First-principles data

| formula | symmetry | theory | number of 5p electrons per tin atom in filled states | EF-referenced center of mass of the occupied Sn 5p partial DOS [eV] |
|---|---|---|---|---|
| SrIn6Sn5 | Immm | r²SCAN | 2.4 | -3.05 |